First-principles data

## Ti2NbRuN4 (P-6m2)
MS-PBEl results
density of states within about 0.2 eV of the Fermi level: 0.471 states/eV per atom